OFR2 predicts that a neutral B monovacancy (site 2 of 2) in B8 Mg1 Ta3 (space group No. 191) (48-atom cell, chemical potentials of the pure elements) (remark: doubtful: it includes the strain energy of another functional's geometry) has an E_f of -0.05 eV.